Computed values

Q: What does DFT-LDA give for the (0001) surface of Ta2W2Mo (R-3m) (13.7 Å film)?
A: The density of states N(E) averaged over approximately E_F ± 0.2 eV is 0.789 states/eV per atom.

Q: What does TASK give for the (110) facet of tetragonal AsBSi2 (No. 122) (film 7.2 angstroms in thickness)?
A: The electron work function is 4.54 eV.

Q: What does r2SCAN meta-GGA give for orthorhombic AsGa3PSb (No. 31)?
A: The a-axis lattice constant is 4.068 Å, the unit-cell parameter b is 12.22 Å and the unit cell dimension c is 5.722 Å.

Task: estimate the DFT (PBEsol) result for a strontium-on-rubidium substitution in cubic CoH6KRb2 (No. 225) (1-in-8 replacement).
Answer: substitutional energy -0.18 eV

Task: estimate the HSE12 result for the (100) facet of orthorhombic O3Sr (No. 41) (film 11.7 angstroms in thickness).
Answer: calculated direct gap E_g,dir 5.073 eV

Task: estimate the DFT (PBEsol) result for neutral oxygen at an interstitial site in hexagonal CuNiSiSr (No. 187) (32-atom host supercell).
Answer: density of states N(E) averaged over approximately E_F ± 0.4 eV 0.452 states/eV per atom

Q: What does DFT (PBEsol) give for CoRhNi4Al8 (P2/m)?
A: The density of states N(E) averaged over approximately E_F ± 0.4 eV is 0.265 states/eV per atom and the alloy formation enthalpy from the R-3m parent compounds CoNi2Al4 and RhNi2Al4 is 1.743 meV/atom.

Q: What does Stillinger-Weber (force field) give for ZnCdHg2S3Se (Pm)?
A: The K_0 is 65 GPa.